Simulation summary

OSG (SiCOH) with one methyl group per Si atom (modeled as Si22C22O33H66), reaction Si-CH3 + NH3 → Si-NH2 + CH4 of one molecule with one Si-CH3 bond, at one 1.84 Å bond picked for a low transition state, with the attacked Si bonded to 3 O and 1 C, and the leaving C to 3 H and 1 Si at angles of 111°, 111° and 112° to the bond, in the product
functional: r2SCAN+rVV10
remark: the glass is a bond-switching model
distance from the molecule-derived N to the attacked Si site: 1.69 Å

GaAs (F-43m) with Cd on 3.7% of the Ga sites (8.1×10²⁰ cm⁻³), periodic array of neutral dopants, at the undoped r2SCAN lattice, no spin-orbit coupling
functional: HSE06 on r2SCAN geometries
remark: not checked against measurements
EF depth below EV (undoped host in the RBA, same hole density p): 0.255 eV
Fermi-level density of states N(EF) for the same number of holes in rigid host bands: 5e+21 per eV per cm³

atomistic model 2 of SiO2 on the (110) surface of silicon, Si atom (bonded to 1 H at 1.45 Å and 3 O at 1.62 to 1.64 Å; 3.5 Å into the amorphous SiO2 from the interface) in a stack
functional: PBEsol ΔSCF on HSE06 geometries
remark: atoms' shifts narrowly missed their lab check; one small model of the interface; the frozen core made Si's shifts 12% too large in test molecules; includes this model's interface dipole
Si 2p binding energy shift relative to the average inside the Si layer: 3.03 eV
initial-state shift ΔEB of the Si 2p level relative to its mean in the interior of the silicon: 0.94 eV
screening contribution to the Si 2p binding energy shift relative to the average in the interior of the Si layer: 2.09 eV

reaction W(CH2)* → W* + CH2* on Si-terminated tetragonal WSi2(112)
functional: harmonic transition-state theory on r2SCAN+rVV10//rev-vdW-DF2
remark: the same calculation in rev-vdW-DF2 missed its lab check on barriers; the surface itself rearranges
log10 kb (s⁻¹ per site, unit coverages) at 300 °C: 4.6

decomposition of adsorbed CHCCH to adsorbed CHC and CH over Ni/Si-terminated NiSi(111) with 10.4 preadsorbed silicon atoms per square nanometer, 1.16 nm² cell
functional: r2SCAN+rVV10//rev-vdW-DF2
remark: the same calculation in rev-vdW-DF2 missed its lab check on clean surfaces' barriers; the surface itself rearranges
transition-state energy relative to the adsorbed reactant: 2.26 eV
reverse barrier referenced to the products adsorbed separately: 2.69 eV
coverage-induced shift of the transition-state energy from its clean-surface value, both relative to the gas phase: 0.62 eV

gas-phase reaction Sn(NEt2)2 → SnH(NEt2) + EtN=CHMe
functional: transition-state theory on ωB97M(2)//PBE0-D3(BJ)
remark: not checked against measurements
log10(k∞/s⁻¹) at 200 °C: -0.8
log10(k∞/s⁻¹) at 300 °C: 1.7
log10(k∞/s⁻¹) at 400 °C: 3.4

the gas-phase dissociative electron attachment e⁻ + HfCl3(OtBu) → HfCl2(OtBu) + Cl⁻
functional: ωB97M-V//ωB97X-D3(BJ)
remark: not checked against measurements
thermochemical threshold at 0 K: 1.74 eV

an adatom of Au on the Se face on free-standing monolayer MoSSe (Janus 2H)
functional: hybrid DFT (HSE06)
remark: such sites, shapes and spins missed their lab check
Δz of Au above the outermost atomic plane (q = 0): 2.23 Å
Bader charge on Au (q = 0): -0.06 e
total magnetic moment (spin only) in charge state -1: 0.0 Bohr magnetons
dNN(Au–Se), q = -1: 2.92 Å
Δz of Au above the outermost atomic plane (q = -1): 2.29 Å
Bader charge on Au (q = -1): -0.39 e